NaFeS2 (I222) / r²SCAN / volumetric mass density 2.26 g/cm³ / formation energy ΔEcp relative to the most competing phases 27 meV per atom / E_coh per atom 3.79 eV per atom
AgCdO2 (C2/m) / r²SCAN / ΔEf -0.7 eV per atom
Fe8Rh3Al (P4mm) / r²SCAN / net magnetic moment μ 2.1 μB/atom
Lu2NbO5(OH) (P-1), no spin / r²SCAN / calculated direct gap Eg^dir 3.69 eV
Rb2FeCl4 (I4/mmm) / r2SCAN+U+rVV10 fit to orders, Monte Carlo / Néel temperature TN from a fit to the energies of magnetic orderings 66 K
CsLiSO4 (F-43m) / r²SCAN / net magnetic moment μ 0.0 μB/atom
SrEuCl2F2 (P4/nmm) / r²SCAN / net magnetic moment μ 1.2 μB/atom
BaSb2 (P2_1/m) / r²SCAN / calculated bandgap energy 0.0 eV
SrSO4 (strontium sulfate) (Pmn2_1) / HSE06 / calculated bandgap energy 7.7 eV
NiO2 (nickel dioxide) (Pa-3) / r2SCAN+rVV10 / net magnetic moment μ 0.0 μB/atom
K5Ni2O6 (Cm) / HSE06 / bandgap calculated with the HSE06 hybrid functional 1.18 eV
KCoO2 (I-42d) / r²SCAN / calculated direct gap Eg^dir 0.19 eV
ZrFe6Sn6 (P6/mmm) / r2SCAN+rVV10 / ΔEf -0.1 eV per atom
CuMnO(PO4) (C2/c) / r2SCANh / ΔEf -1.9 eV per atom
La2YGe6 (Pmm2) / r²SCAN / volume per atom 23 Å³ per atom
Ca3Si2B14 (I4/mmm), no spin / r²SCAN / shear modulus μ 85 GPa / modulus of elasticity 213 GPa
CrNbF6 (I4/mmm) / r2SCAN+U fit to orders / molecular-field Néel point (fit to ordered spin states) 111 K
LaCuOTe (lanthanum copper oxytelluride) (P4/nmm) / HSE06 / calculated direct gap Eg^dir 2.21 eV; vs expt.: band gap = 2.31 eV (P4/nmm, 298 K, bulk)
YTiTaO6 (Cm) / r²SCAN / bulk modulus B0 144 GPa
RbCu2Br3 (Cmcm) / HSE06 / calculated bandgap energy 3.4 eV
KAgPdF6 (P312) / r2SCAN+rVV10 / volume per atom 17 Å³ per atom
CsSrI3 (cesium strontium iodide) (Imma), no spin / r2SCAN+U / ΔEf -1.9 eV per atom
GdScTl (P63/mmc) / r²SCAN / maximum magnetic moment on an individual atom 7.22 Bohr magnetons / μ_0M_s 1.18 T / magnitude of the spin polarization at the Fermi level 89 % / lowest energy among non-FM spin configurations, referenced to FM 6 meV per magnetic atom
TlHgF3 (Pm-3m), compare: mixture / PBEsol / electronic band gap from the PBE functional revised for solids (PBEsol) 1.34 eV